Computed values

According to r²SCAN, Rb2InSbTe4 in P2/m has a lowest optical phonon at the zone centre (negative if imaginary) of 37.78 cm⁻¹.
According to MACE-MPA-0 (machine-learned potential), DyRuSi3 in I4mm has a lowest optical phonon at the zone centre (negative if imaginary) of 88.81 cm⁻¹.
According to PBEsol, CaAsPN4 in Cc has a lowest optical phonon at the zone centre (negative if imaginary) of 107.1 cm⁻¹, a mean electronic relative permittivity of 4.914 and a long-wavelength refractive index (mean over directions) of 2.217.
At the r²SCAN level, Y5SbP4 in Immm (+2.25% shear strain between [010] and [001]) shows a lowest optical phonon at the zone centre (negative if imaginary) of 77.27 cm⁻¹.
At the PBEsol level, CdZn3S3Se in R3m shows a lowest optical phonon at the zone centre (negative if imaginary) of 40.02 cm⁻¹.
According to HSE06, Sr2Sn4Te5S in C2/m has a lowest optical phonon at the zone centre (negative if imaginary) of -76.18 cm⁻¹.
At the PBEsol level, Rb2NaLiSe2 in P-4m2 shows a lowest optical phonon at the zone centre (negative if imaginary) of 58.62 cm⁻¹, a mean electronic relative permittivity of 4.074, a long-wavelength refractive index (mean over directions) of 2.018 and a birefringence (extraordinary less ordinary index) of -0.027.
According to PET-OMAD-S (machine-learned potential), Cd3MgSeTe3 in Pmm2 has a lowest optical phonon at the zone centre (negative if imaginary) of 30.33 cm⁻¹, a mean lattice thermal conductivity at 300 K of 3.840 W/(m K) and a mean lattice thermal conductivity at 300 K with a single isotope of each element of 3.889 W/(m K).
At the PET-OMat-S (machine-learned potential) level, SrCdWMoO8 in I-4 shows a lowest optical phonon at the zone centre (negative if imaginary) of 73.61 cm⁻¹.
At the PET-OMAD-S (machine-learned potential) level, BaPt2Zn2 in I4/mmm (+2.25% shear strain between [100] and [001]) shows a lowest optical phonon at the zone centre (negative if imaginary) of 65.17 cm⁻¹.
At the PBEsol level, Pd2PtAl3 in P4/mmm shows a lowest optical phonon at the zone centre (negative if imaginary) of 70.56 cm⁻¹.
According to Stillinger-Weber (force field), Cd2HgZnTe4 in R3m has a lowest optical phonon at the zone centre (negative if imaginary) of 31.02 cm⁻¹.
According to r²SCAN, InAl3Sb4 in Pmm2 has a lowest optical phonon at the zone centre (negative if imaginary) of 48.74 cm⁻¹, a mean lattice thermal conductivity at 300 K of 20.40 W/(m K) and a mean lattice thermal conductivity at 300 K with a single isotope of each element of 20.69 W/(m K).
According to PBEsol, BeZnTe2 in Pmn2_1 (+2.4% uniaxial strain along [001], other dimensions held) has a lowest optical phonon at the zone centre (negative if imaginary) of 52.43 cm⁻¹, a mean electronic relative permittivity of 8.271 and a long-wavelength refractive index (mean over directions) of 2.876.
At the HISS level, Mn3Si in Pm-3n (on the lattice of Mo3Si) (remark: doubtful) shows a lowest optical phonon at the zone centre (negative if imaginary) of 93.48 cm⁻¹.
According to PBEsol, IrWO4 in I41md has a lowest optical phonon at the zone centre (negative if imaginary) of 129.6 cm⁻¹.
At the r²SCAN level, ZnInGaSe4 in I-4 shows a lowest optical phonon at the zone centre (negative if imaginary) of 70.94 cm⁻¹, a mean electronic relative permittivity of 6.810 and a long-wavelength refractive index (mean over directions) of 2.610.
According to PBEsol, Hf3NbC2N2 in P4/mmm has a lowest optical phonon at the zone centre (negative if imaginary) of 108.6 cm⁻¹, a resistivity from phonons at 300 K (in the basal plane) of 21.94 μΩ cm, a resistivity from phonons at 300 K (along c) of 30.38 μΩ cm, an electron-phonon coupling constant λ of 0.738 and an electrons' mean free path at 300 K of 4.521 nm.
According to PBEsol, CdSnBr6 in R-3 has a lowest optical phonon at the zone centre (negative if imaginary) of 38.85 cm⁻¹.
According to GFN1-xTB (tight binding), Pb5SnTe6 in C2/m (+0.75% biaxial strain in the (100) plane) has a lowest optical phonon at the zone centre (negative if imaginary) of 35.69 cm⁻¹.
At the LDA level, In2Ga2S3Se in P3m1 shows a lowest optical phonon at the zone centre (negative if imaginary) of 18.66 cm⁻¹.
At the r²SCAN level, MgCdHg2Se4 in I-42m (-0.8% uniaxial strain along [100]) shows a lowest optical phonon at the zone centre (negative if imaginary) of 21.82 cm⁻¹.
At the r²SCAN level, KRbAg2O4 in Amm2 (at 7.5 GPa) shows a lowest optical phonon at the zone centre (negative if imaginary) of -61.05 cm⁻¹, a mean electronic relative permittivity of 4.679 and a long-wavelength refractive index (mean over directions) of 2.163.
At the HSE12s level, BaY2O4 in Cmcm shows a lowest optical phonon at the zone centre (negative if imaginary) of 59.11 cm⁻¹.
At the r²SCAN level, SrHOI in P6_3mc (at 1.5 GPa) shows a lowest optical phonon at the zone centre (negative if imaginary) of 32.01 cm⁻¹, a mean electronic relative permittivity of 3.331, a long-wavelength refractive index (mean over directions) of 1.825 and a birefringence (extraordinary less ordinary index) of -0.007.
At the PBEsol level, Sr2AuBiO6 in C2/m shows a lowest optical phonon at the zone centre (negative if imaginary) of 71.99 cm⁻¹, a mean electronic relative permittivity of 5.512 and a long-wavelength refractive index (mean over directions) of 2.348.
According to r2SCAN+D3(BJ), laitakarite (Bi4Se3) in R-3m (+2% biaxial strain in the (0001) plane) has a lowest optical phonon at the zone centre (negative if imaginary) of 23.28 cm⁻¹.
According to HSE06, Mg3Zr4Al in P4/mmm has a lowest optical phonon at the zone centre (negative if imaginary) of 82.40 cm⁻¹.
At the MACE-MPA-0 (machine-learned potential) level, Pt2Si in I4/mmm (+5.4% shear strain between [110] and [001]) (remark: doubtful) shows a lowest optical phonon at the zone centre (negative if imaginary) of 148.2 cm⁻¹.
At the LDA level, CaAu2Se2 in P-3m1 (on the lattice of CaAg2Se2) shows a lowest optical phonon at the zone centre (negative if imaginary) of -49.34 cm⁻¹.
According to r²SCAN, Ce4Mn4SiGe3 in I4mm (at 10 GPa) has a lowest optical phonon at the zone centre (negative if imaginary) of 71.22 cm⁻¹.
At the r²SCAN level, RbBiO2 in C2/c shows a lowest optical phonon at the zone centre (negative if imaginary) of 59.06 cm⁻¹.